Simulation summary

amorphous Ga2O3, O atom (bonded to 3 Ga; 2.76 Å from the defect) (the higher in coupling of 2 such) at an O vacancy holding one H (charge +1; as H on metal; the missing O was bonded to 3 Ga; nearest metals Ga at 1.9 Å, Ga at 2.2 Å, Ga at 2.6 Å, Ga at 2.7 Å and Ga at 2.9 Å) by r2SCAN (remark: such values missed their lab check; a learned potential made the glass) => C_Q(¹⁷O) 5.27 MHz, asymmetry parameter of the nuclear quadrupole interaction 0.31